According to DD-r2SCANH, La₄H₃F₉ [Cm, no. 8] has a computed band gap of 7.59 eV.

According to hybrid DFT (HSE06), the (10-10) surface of V4Au2CN [P-3m1] (12.6 Å film) has a computed band gap of 0.00 eV.